Computed values

| Compound | Symmetry | Method | Average QTAIM atomic volume of Mn [Å3] | Average QTAIM atomic volume of Ni [Å3] | Average QTAIM atomic volume of Au [Å3] | Average QTAIM atomic volume of N [Å3] |
|---|---|---|---|---|---|---|
| Mn4NiAuN2 | P-6m2 | r²SCAN | 9.9 | 14.9 | 20.0 | 10.2 |